Crystal & System & Method & Remark & Result \\
\hline
interstitial O near the interface of amorphous Al2O3 on amorphous SiO2 & 2.6 Å into the amorphous Al2O3 from interface 1, bonded to 1 Al + 1 Si at charge +1, bonded to 1 Al + 1 Si at charge -2 & r2SCAN & one site in one model; a metastable level in HSE06; the glass itself may hold the carrier; the defect moves or rebonds away from this site; the same calculation in HSE06 missed its lab check & thermodynamic transition level ε(+1/0) relative to the valence band maximum of amorphous Al2O3 0.23 eV \\
interstitial oxygen near the interface between amorphous Al2O3 and the underlying amorphous InGa3Zn2O8 & 5.4 Å into the amorphous Al2O3 from interface 1, bonded to 1 Al + 1 O at charge 0, bonded to 3 Al at charge -2 & HSE06 & one site in one model; a metastable level; this method missed its lab check & thermodynamic transition level ε(-1/-2) relative to the valence band maximum of amorphous Al2O3 0.93 eV; energy from the -1/-2 transition level up to the amorphous Al2O3 CBM 4.51 eV \\
interstitial O in the near-interface region of the Al2O3/Ga-terminated GaAs(001) system & 2.4 Å into the GaAs from interface 2, the lower cation-terminated (001) face of GaAs against Al2O3, bonded to 1 As + 1 Ga at charge 0, bonded to 4 Ga at charge -2 & HSE06 & one site in one model; one charge is only metastable; its depth differs with its charge; this method missed its lab check & thermodynamic transition level ε(0/-2) relative to the valence band maximum of amorphous Al2O3 4.27 eV; energy from the 0/-2 transition level up to the amorphous Al2O3 CBM 1.17 eV \\